At the SOGGA level, LaNi$_4$Ge (Cmmm, No. 65) shows an average DOS within approximately ±0.2 eV of the Fermi level of 0.662 states/eV per atom.